DFT results

formula  case  functional  remark  result
gaseous Mo(iPrCp)2H2  name: dihydridobis(isopropylcyclopentadienyl)molybdenum  r²SCAN-D4//ωB97X-D3(BJ)  not checked against measurements  vertical ionization potential 6.03 eV; adiabatic IE 5.86 eV
clean Ru(0001) compared with amorphous SiO<sub>2</sub> with an OH density of 4.1 nm⁻²  initial uptake of RuO4 after the inhibitor butyl(dimethylamino)dimethylsilane (100 Pa; a layer with a one-molecule gap in each cell wherever it stays), at 10 Pa precursor  transition-state theory on r²SCAN+rVV10 (no better than guessing on published processes)  this method missed its lab check on sticking probabilities; first steps on ideal surfaces, not a film's selectivity; one patch of a glass that a learned potential made; the slab has a lower form; this approach missed its lab check on selectivity; uptake on Ru(0001) may be too high; uptake on SiO2 may be too high  log10 of the Ru(0001)/SiO<sub>2</sub> uptake rate ratio at 150 °C 10.3; log10 of the Ru(0001)/SiO<sub>2</sub> uptake rate ratio at 250 °C 9.0; log10 of the Ru(0001)/SiO<sub>2</sub> uptake rate ratio at 350 °C 8.4